Calculated properties

At the r²SCAN+rVV10 level, Ba6Br3SbTe2 [C2/m, #12] shows a formation energy from the elements of -1.9 eV/atom. At the DFT-r2SCAN level, Cu2Ru3O8 [C2/m] shows a formation energy from the elements of -1.0 eV/atom. At the DFT-r2SCAN level, a random alloy of Be0.967V0.033Se [F-43m, #216] shows a formation energy from the elements of -0.9 eV/atom. At the r²SCAN+rVV10 level, a random alloy of In0.733Y0.267Te [Fm-3m, #225] shows a formation energy from the elements of -0.8 eV/atom.